Compound & Symmetry & System & Functional & Minimum Al–N interatomic distance in charge state -1 [angstrom] & off-centre displacement of the Al atom at charge -1 [angstrom] \\
\hline
Si₂CN₄ & Aea2 & Al-on-C substitution & DFT (r2SCAN) & 1.66 & 0.05 \\